| formula | space group | theory | density [g/cm³] | energy above competing phases [meV/atom] | cohesive energy [eV/atom] |
|---|---|---|---|---|---|
| trigonal Ca5 Cd2 S6 Se3 Sr2 | P-3m1, trigonal | r²SCAN+rVV10 | 3.95 | 33 | 4.51 |